SSe$_9$Sn$_5$ (P3m1, #156) by r2SCAN+D3(BJ) → average electron effective mass 0.35 m₀
Ag$_2$In$_2$STe$_3$ (C2, #5), at 6 GPa by DFT-PBEsol → average electron effective mass 0.16 m₀
CaMgPF (P4/nmm) by DFT (LDA) → average electron effective mass 0.37 m₀
Hf$_2$O$_8$TiZr (C2/m, #12), under biaxial strain of +1.5% in the (001) plane by GAM (remark: doubtful) → average electron effective mass 1.28 m₀